compound & space group & functional & calculated energy band gap [eV] & measured \\
\hline
FeGaN2 & P3m1 & DFT-HSE06 & 2.69 & - \\
HgTaF6 & P-1, #2 & G0W0 with spin-orbit coupling & 6.53 & - \\
Sc2MgGeP4 & Pc & r2SCAN+rVV10 & 0.00 & - \\
SrScSiBO6 & P21/c & DFT-HSE06 & 6.38 & - \\
LiRhS2 & R-3m, #166 & r2SCANh & 1.83 & - \\
ScZr3N5 & P-1, #2 & DFT-r2SCAN & 1.20 & - \\
Sc2Si5Sb3 & P2_1/m, #11 & r2SCAN+rVV10 & 0.00 & - \\
Nb2O5 & C2, #5 & DFT-r2SCAN & 2.31 & Nb2O5 (phase not stated): band gap 3.4 eV (approximate) \\